DFT results

Q: What does r²SCAN+rVV10 give for Sn3S5 (P21/m)?
A: The D_calc is 4.39 g/cm3, the energy relative to competing phases is 31 meV/atom and the cohesive energy (E_coh) is 3.71 eV/atom.

Q: What does DFT (r2SCAN) give for Ag₃InHfO₅ (P2₁/m, No. 11)?
A: The D_calc is 6.53 g/cm3, the energy relative to competing phases is 179 meV/atom and the cohesive energy (E_coh) is 4.66 eV/atom.

Task: estimate the DFT (r2SCAN) result for YCuO₃ (Pnma, No. 62).
Answer: D_calc 5.92 g/cm3, energy relative to competing phases 31 meV/atom and cohesive energy (E_coh) 5.58 eV/atom

Task: estimate the DFT (r2SCAN) result for GaB (P1̄, No. 2).
Answer: D_calc 4.93 g/cm3, energy relative to competing phases 71 meV/atom, cohesive energy (E_coh) 4.44 eV/atom and density of states at the Fermi level 0.14 per eV per atom

Q: What does DFT (r2SCAN) give for IrCu2Ag (P4/mmm)?
A: The D_calc is 12.97 g/cm3, the energy relative to competing phases is 169 meV/atom, the cohesive energy (E_coh) is 4.28 eV/atom and the density of states at the Fermi level is 0.71 per eV per atom.

Task: estimate the DFT (r2SCAN) result for Sr₇LaTi₆V₂N₁₆ (P4mm, No. 99).
Answer: D_calc 4.96 g/cm3, energy relative to competing phases 44 meV/atom, cohesive energy (E_coh) 5.61 eV/atom and density of states at the Fermi level 0.19 per eV per atom

Q: What does r²SCAN+rVV10 give for Mg₂SnMoSe₆ (R3̄m, No. 166)?
A: The D_calc is 4.86 g/cm3, the energy relative to competing phases is 306 meV/atom, the cohesive energy (E_coh) is 3.57 eV/atom and the density of states at the Fermi level is 0.37 per eV per atom.

As measured, As2Te3 (C2/m) has a cohesive energy of 2.64 eV per atom (heats of formation). As measured, As2Te3 (monoclinic, C2/m) has a density of 6.25 g/cm³.
Q: What does r²SCAN+rVV10 give for As2Te3 (P31)?
A: The D_calc is 5.78 g/cm3, the energy relative to competing phases is 55 meV/atom and the cohesive energy (E_coh) is 2.68 eV/atom.

Q: What does r²SCAN+rVV10 give for Li₂Y₂Ge₂Mo₉O₂₄ (R3m, No. 160)?
A: The D_calc is 5.56 g/cm3 and the cohesive energy (E_coh) is 5.98 eV/atom.

Task: estimate the r²SCAN+U result for CsWTcO₅F (Imma, No. 74).
Answer: D_calc 6.15 g/cm3

Q: What does DFT (r2SCAN) give for La4NiZr2N7 (Immm)?
A: The D_calc is 6.39 g/cm3, the energy relative to competing phases is 66 meV/atom, the cohesive energy (E_coh) is 6.11 eV/atom and the density of states at the Fermi level is 0.06 per eV per atom.

Task: estimate the DFT-PBEsol result for TiV₂Al (I4/mmm, No. 139).
Answer: D_calc 5.13 g/cm3, energy relative to competing phases 62 meV/atom and density of states at the Fermi level 1.54 per eV per atom